Simulation summary

Task: estimate the rev-vdW-DF2 result for tetragonal La2Ni2GeSi (No. 99).
Answer: density of states N(E) averaged over approximately E_F ± 0.4 eV 0.843 states/eV per atom